First-principles data

Crystal, Space group, Case, Functional, Remark, Result
Ag4Al5, P-1, "(001) surface, 13.5 Å film", HSEsol, doubtful, density of states within about 0.2 eV of the Fermi level 0.270 states/eV per atom
YZnNiGe2, I-4m2, "(100) surface, 4.0 Å film", DFT-PBEsol, doubtful, density of states within about 0.2 eV of the Fermi level 0.379 states/eV per atom
Sc2MnFeCGe2, Cm, "(010) surface, 7.3 Å film", DFT (LDA), -, density of states within about 0.2 eV of the Fermi level 0.865 states/eV per atom; spin polarisation near the Fermi level -10.45 %; largest spin moment on one atom 2.165 μB
CoAgCu, C2/m, -, HSEsol, -, density of states within about 0.2 eV of the Fermi level 0.274 states/eV per atom; spin polarisation near the Fermi level -22.58 %
LaHg2, -, "(11-20) film, about 8 Å thick, with Ga for the outermost Hg", DFT-PBEsol, -, density of states within about 0.2 eV of the Fermi level 0.855 states/eV per atom
hexagonal Ni2La2AsP, P-6m2, -, DFT-PBEsol, -, density of states within about 0.2 eV of the Fermi level 0.467 states/eV per atom
monoclinic Pd7Cr3, C2/m, "(110) facet, 14.9 Å thick layer", DFT-PBEsol, not the ground state, density of states within about 0.2 eV of the Fermi level 1.193 states/eV per atom; spin polarisation near the Fermi level 66.80 %; largest spin moment on one atom 3.338 μB
hexagonal SnInY4C2, P-6m2, "(11-20) facet, 5.4 Å thick layer", DFT-r2SCAN, -, density of states within about 0.2 eV of the Fermi level 0.304 states/eV per atom
monoclinic Fe2NiSe4, C2/m, "(001) facet, 5.2 Å thick layer", DFT-PBEsol, -, density of states within about 0.2 eV of the Fermi level 0.724 states/eV per atom; spin polarisation near the Fermi level 0.29 %; largest spin moment on one atom 0.194 μB
ZnAgTe2, -, "film with its surfaces parallel to the (110) planes, ~9 Å thick", DFT-HSE06, -, density of states within about 0.2 eV of the Fermi level 0.382 states/eV per atom
rhombohedral NiMnSTe, R3m, "ultrathin sheet, layer count 3", DFT (LDA), -, density of states within about 0.2 eV of the Fermi level 0.576 states/eV per atom; spin polarisation near the Fermi level 39.00 %; largest spin moment on one atom 3.458 μB
Y6SbTe3S2, C2/m, "(010) surface, 12.3 Å film", DFT-r2SCAN, -, density of states within about 0.2 eV of the Fermi level 0.505 states/eV per atom
monoclinic SnWS4, Cm, "ultrathin sheet, layer count 2", r2SCAN+rVV10, -, density of states within about 0.2 eV of the Fermi level 0.260 states/eV per atom
Mg3PtAu2, P4/mmm, "(110) surface, 11.2 Å film", BLYP, doubtful, density of states within about 0.2 eV of the Fermi level 0.349 states/eV per atom
tetragonal Sc4SiPS2, I-4m2, -, r2SCAN+rVV10, -, density of states within about 0.2 eV of the Fermi level 0.231 states/eV per atom
Sc3CoZn2, P4/mmm, "(110) surface, 6.8 Å film", DFT-PBEsol, -, density of states within about 0.2 eV of the Fermi level 0.971 states/eV per atom
cubic AgPd2Sb, Fm-3m, "(110) facet, 4.6 Å thick layer", DFT (LDA), -, density of states within about 0.2 eV of the Fermi level 0.505 states/eV per atom
hexagonal Sn3Pd2, P63/mmc, "(0001) facet, 13.0 Å thick layer", r2SCAN+SOC, doubtful, density of states within about 0.2 eV of the Fermi level 0.442 states/eV per atom
HfZr2NbN4, R-3m, -, DFT-HSE06, -, density of states within about 0.2 eV of the Fermi level 0.306 states/eV per atom
tetragonal In5Y4Sr, P4/mmm, -, HSE12s, -, density of states within about 0.2 eV of the Fermi level 0.480 states/eV per atom
tetragonal NbHf4C5, I4/m, "(100) facet, 14.5 Å thick layer", DFT-r2SCAN, -, density of states within about 0.2 eV of the Fermi level 0.191 states/eV per atom
monoclinic NbHf2VC4, C2/m, -, HSEsol, -, density of states within about 0.2 eV of the Fermi level 0.307 states/eV per atom
triclinic Ga2Ni3Ba, P-1, "(100) facet, 8.2 Å thick layer", DFT-r2SCAN, -, density of states within about 0.2 eV of the Fermi level 0.641 states/eV per atom
orthorhombic Sn3Au3K, Pmmn, "(100) facet, 11.6 Å thick layer", vdW-DF-C09, -, density of states within about 0.2 eV of the Fermi level 0.375 states/eV per atom
Sr4S3, R-3m, "(10-11) surface, 10.9 Å film", r2SCAN+SOC, -, density of states within about 0.2 eV of the Fermi level 0.300 states/eV per atom
monoclinic Cu7Ag2, C2/m, "(100) facet, 15.6 Å thick layer", DFT-PBEsol, -, density of states within about 0.2 eV of the Fermi level 0.294 states/eV per atom
orthorhombic Al3CuSc2YGe2, Amm2, "(010) facet, 5.9 Å thick layer", DFT-PBEsol, -, density of states within about 0.2 eV of the Fermi level 0.304 states/eV per atom
monoclinic CuPtLa3, C2/m, -, optB88-vdW, -, density of states within about 0.2 eV of the Fermi level 0.941 states/eV per atom
V2CSn MAX phase, P63/mmc, "(11-20) facet, 4.6 Å thick layer", DFT-PBEsol, -, density of states within about 0.2 eV of the Fermi level 1.065 states/eV per atom
AgPt, -, "film with its surfaces parallel to the (10-11) planes, ~9 Å thick ({20-21} of the parent hexagonal lattice), outermost Ag replaced by Cu", DFT-r2SCAN, -, density of states within about 0.2 eV of the Fermi level 0.740 states/eV per atom
orthorhombic SnSeTe, Pnma, "(110) facet, 7.8 Å thick layer", DFT-PBEsol, -, density of states within about 0.2 eV of the Fermi level 0.399 states/eV per atom
Sc6Sn2O, P-3m1, "(0001) surface, 20.4 Å film", r2SCAN+D3(BJ)-ATM, -, density of states within about 0.2 eV of the Fermi level 1.172 states/eV per atom